First-principles data

formula, space group, expt., theory, result
Cu6CrO8Br, Fm-3m, -, r2SCAN+U, mass density 5.82 g/cm^3; energy relative to competing phases 20 meV per atom; DOS at the Fermi level 0.03 per eV per atom
Pd6Ag5Ga, Immm, -, r2SCAN, mass density 10.92 g/cm^3; energy relative to competing phases 6 meV per atom; crystal binding energy relative to isolated atoms 3.70 eV/atom; DOS at the Fermi level 0.24 per eV per atom
Ti3AuO, Pm-3m, -, r2SCAN, mass density 8.50 g/cm^3; energy relative to competing phases -37 meV per atom; crystal binding energy relative to isolated atoms 5.48 eV/atom; DOS at the Fermi level 0.65 per eV per atom
Cr2AlB2 MAB phase, -, -, r2SCAN, mass density 5.40 g/cm^3; energy relative to competing phases -12 meV per atom; crystal binding energy relative to isolated atoms 4.98 eV/atom; DOS at the Fermi level 0.56 per eV per atom
Co4MnS8, F-43m, -, r2SCAN, mass density 4.23 g/cm^3; energy relative to competing phases 60 meV per atom; crystal binding energy relative to isolated atoms 4.04 eV/atom; DOS at the Fermi level 0.21 per eV per atom
AcSb, Fm-3m, -, r2SCAN+rVV10, mass density 7.46 g/cm^3; energy relative to competing phases -331 meV per atom; crystal binding energy relative to isolated atoms 4.82 eV/atom
cementite-type Pd3Si, -, density = 10.118 g/cm³ (X-ray), r2SCAN, mass density 9.94 g/cm^3; energy relative to competing phases -52 meV per atom; crystal binding energy relative to isolated atoms 4.85 eV/atom; DOS at the Fermi level 0.20 per eV per atom
ZrTi3N3, R3m, -, r2SCAN, mass density 5.69 g/cm^3; energy relative to competing phases 96 meV per atom; crystal binding energy relative to isolated atoms 6.54 eV/atom; DOS at the Fermi level 0.33 per eV per atom
Au12TlSn6, R-3, -, r2SCAN+rVV10, mass density 13.10 g/cm^3; energy relative to competing phases 35 meV per atom; crystal binding energy relative to isolated atoms 3.68 eV/atom; DOS at the Fermi level 0.31 per eV per atom
YOsB2, Pnma, -, r2SCAN, mass density 10.03 g/cm^3; energy relative to competing phases -5 meV per atom; crystal binding energy relative to isolated atoms 6.78 eV/atom; DOS at the Fermi level 0.36 per eV per atom
Sc2Os12P7, P-6, -, r2SCAN, mass density 14.41 g/cm^3; energy relative to competing phases 112 meV per atom; crystal binding energy relative to isolated atoms 6.54 eV/atom; DOS at the Fermi level 0.48 per eV per atom
Ga3S4, P-43m, -, r2SCAN+rVV10, mass density 3.64 g/cm^3; energy relative to competing phases 176 meV per atom; crystal binding energy relative to isolated atoms 3.69 eV/atom; DOS at the Fermi level 0.37 per eV per atom